formula; space group; theory; result
TlBi3O4I2; Amm2, #38; r²SCAN shifted to the HSE06 gap + spin-orbit coupling; "theoretical optical absorption onset relative to Eg 0.23 eV; direct-transition absorption onset at α = 10 × 10⁴ cm⁻¹ 2.52 eV; direct optical absorption coefficient α at λ = 589 nm 0.00 per μm; theoretical maximum power conversion efficiency of a 0.5 μm thick solar cell from direct absorption 17.0 %"
Hf4C2PS; P-6m2, #187; r2SCAN; "11 component of the elastic stiffness tensor in Voigt notation 343 GPa; 12 component of the elastic stiffness tensor in Voigt notation 90.4 GPa; 13 component of the elastic stiffness tensor in Voigt notation 111 GPa; 33 component of the elastic stiffness tensor in Voigt notation 370 GPa; 44 component of the elastic stiffness tensor in Voigt notation 157 GPa"
RhH2Cl6; C2/c, #15; HSE06; "maximum magnitude of the atomic-sphere moment μ(Rh) 0.52 Bohr magnetons; maximum magnitude of the atomic-sphere moment μ(Cl) 0.13 Bohr magnetons"
Nb2Co2AlBi; I-42d, #122; r2SCAN; incompressibility 159 GPa
Ca2NiIr3Ge4; P-4m2, #115; r2SCAN; "electron occupation of the 4p subshell per germanium atom 3.0; germanium 4p band centre (filled states only, Fermi level at zero) -4.02 eV"
Ca3ScAg4; P4/mmm, #123; r2SCAN; atomic volume 23.6 Å3/atom
C6H5ClN2O; P21/c; r²SCAN+rVV10; "mean Bader charge on carbon atoms 0.47 e; mean Bader charge on hydrogen atoms 0.26 e; mean Bader charge on oxygen atoms -1.24 e; mean Bader charge on nitrogen atoms -1.33 e; mean Bader charge on chlorine atoms -0.22 e"
CuMn2S4; Fd-3m, #227; r2SCAN; "unscreened Drude ħω_p 2.25 eV; first (lowest) plasmon energy 20.52 eV; solar absorptivity of the opaque material 58 %; daylight transmission at 10 nm thickness 47 %; mean ε2 over 800–2500 nm (interband only, no Drude term) 16"
C4H8N2NiO6; P21/c; r²SCAN+U+rVV10; "hole density-of-states effective mass 13 mₑ; valence band effective density of states Nv at 300 K 1.2e+21 cm^-3; spacing between the uppermost valence band and the next one of like spin 0.21 eV"
Nb3Mo(PO4)6; R3, #146; r²SCAN+U; effective mass of holes in the c direction 48 mₑ
Ta2VPtN; P4/mmm, #123; r2SCAN; DOS(EF) 0.52 per eV per atom
CsZnF3; P63/mmc; r²SCAN + spin-orbit coupling; "spin-splitting energy ΔE (VB) 0.00 meV; valence-band linear Rashba/Dresselhaus spin-splitting coefficient 0.00 eV Å; magnitude of the conduction-band spin splitting 0.00 meV; linear spin-splitting coefficient of the conduction band 0.00 eV Å"